Computed values

We ran DFT-r2SCAN on ScPd (Pm-3m) and found that its net magnetic moment μ is 0.00 μB per atom.